Calculated properties

With r²SCAN+rVV10, we obtain for a polar Pca2_1 Hf0.5Zr0.5O2(111) slab between the (0001) faces of two ruthenium electrodes shorted together (6 cation planes thick, ordered alloy, hcp Ru strained to fit the film, abrupt single-domain model, polarization counted from cubic fluorite, with W in place of all the outermost cations and 1 O added for each outermost cation at its top interface, polarized toward the top interface, at the interface that the polarization points away from) (remark: not checked against measurements; the film became distorted at an interface) a Hf(film)–Ru(electrode) contacts per unit interface area of 15.5 per nm², a minimum d(Hf–Ru) across the interface (film Hf, electrode Ru) of 2.99 Å and an average Hf(film)–Ru(electrode) bond length of 3.42 Å.